DFT results

With rev-vdW-DF2, we obtain for Ru(cyclo[CH2CHCHCHCHCH])* ⟶ Ru* + cyclo[CH2CHCHCHCHCH]* over ruthenium(10-15) with a preadsorbed O density of 11.8 nm⁻² (A = 1.35 nm²) (remark: this method missed its lab check on clean surfaces' barriers; the layer rearranges into a higher form than its reference, and a lower one may exist; the barrier may be too high, as the path starts above the reactants' lowest state; the search may have missed a lower arrangement of the layer; a lower path may have been missed; only an estimate, as no saddle converged) an intrinsic activation energy of the surface step, from the adsorbed reactant of 1.62 eV.